Computed values

Ni12AlAs3 (P4/mmm) by GGA-PBEsol => ΔE_f -0.28 eV atom⁻¹
intermetallic TiVCoAl, thin (110)-oriented layer, thickness ~8 Å, Ga replacing the outermost Al atoms by BEEF-vdW => work function φ 4.47 eV
HfS3 (P21/m), Bi substituting for S (site 3 of 3), 1 in 24 by HSE06+D3(BJ) (remark: doubtful) => calculated widest DOS gap near the Fermi level E_F 0.494 eV [experimental value: undoped HfS3 (ZrSe3 type, P21/m): optical gap 1.95 eV (diffuse reflectance spectroscopy)]
intermetallic MgScZnIn(110) surface (F-43m, No. 216), 21.6-Å-thick slab by r2SCAN+SOC (remark: doubtful) => density of electronic states g(E) within roughly 0.2 eV on either side of the Fermi level 0.374 states/eV per atom
Cu2STe (I-42d), (110) surface, 7.7 Å film by LDA => work function φ 5.56 eV
intermetallic Hf3TiCr2Ir2 (I4mm, No. 107) by r²SCAN (remark: doubtful) => VRH Poisson's ratio 0.301, polycrystalline longitudinal sound velocity 4.502 km s⁻¹, isotropic aggregate V_S 2.403 km s⁻¹, Θ_D (elastic) 314.5 K
BaVNiP2 (barium vanadium nickel phosphide) (I-4m2, No. 119) by r²SCAN => ΔE_f -1.04 eV atom⁻¹
RhGeO4 (Cmmm, No. 65) by GGA-PBEsol => atomic volume 9.9 Å^3/atom
LaB2C (R-3m), Ta substituting for La (3-fold site), 1 in 6 by TASK => density of electronic states g(E) within roughly 0.4 eV on either side of the Fermi level 0.206 states/eV per atom
Sr2CrN3 (strontium chromium nitride) (P-1, No. 2) by GGA-PBEsol (remark: doubtful) => calculated widest DOS gap near the Fermi level E_F 0.856 eV
Ba2Sc2Sb2P (I4/mmm, No. 139) by r²SCAN => length of lattice vector a 4.981 Å, c 17.73 Å
Zn2GeSiN4 (I-4, No. 82) by r²SCAN => calculated widest DOS gap near the Fermi level E_F 3.009 eV, calculated energy gap between occupied and unoccupied states 3.009 eV